First-principles data

crystal; symmetry; functional; result
PuNa2GeSe4; P2/m; r2SCAN+rVV10; "Pu–Se nearest-neighbor distance 2.79 angstrom; Ge–Se nearest-neighbor distance 2.80 angstrom; Na–Se nearest-neighbor distance 2.99 angstrom"
CaNa3Rb3Br8; R-3m; r2SCAN+rVV10; "Ca–Br nearest-neighbor distance 2.91 angstrom; Na–Br nearest-neighbor distance 2.99 angstrom; Rb–Br nearest-neighbor distance 3.37 angstrom"
La6Cs2N2Te7; C2/m; r2SCAN+rVV10; "La–N nearest-neighbor distance 2.27 angstrom; La–Te nearest-neighbor distance 3.20 angstrom; Cs–Te nearest-neighbor distance 3.93 angstrom"
Ti2Te3Se; P-3m1; r2SCAN+rVV10; "Ti–Se nearest-neighbor distance 2.57 angstrom; Ti–Te nearest-neighbor distance 2.76 angstrom"
Sr2Co(OH)6; P21/c; r2SCAN+U; "O–H nearest-neighbor distance 0.97 angstrom; Co–O nearest-neighbor distance 2.05 angstrom; Sr–O nearest-neighbor distance 2.51 angstrom"
InPt6Ni; P4/mmm; r²SCAN; "Ni–Pt nearest-neighbor distance 2.72 angstrom; minimum Pt–Pt interatomic distance 2.72 angstrom; Pt–In nearest-neighbor distance 2.79 angstrom"
Ru2Li6O7; P-1; r²SCAN; "Li–O nearest-neighbor distance 1.91 angstrom; Ru–O nearest-neighbor distance 1.95 angstrom"
Cu2NiSnS4; C2; r²SCAN; "Ni–S nearest-neighbor distance 2.26 angstrom; Cu–S nearest-neighbor distance 2.28 angstrom; Sn–S nearest-neighbor distance 2.45 angstrom"